Simulation summary

crystal, symmetry, system, functional, net moment [μB per atom], experimental value
Fe4Co5Ni, P4/mmm, -3% uniaxial strain along [100], GGA-PBEsol, 2.0, -
Mn3Ga, Pm-3n, -, r2SCAN meta-GGA, 2.9, "Mn3Ga (D022, I4/mmm): saturation moment per atom = 0.26 μB"
BaMnPbSb, Imm2, -, GGA-PBE, 0.0, -
V3WO8, Cmmm, -, optB86b-vdW, 0.4, -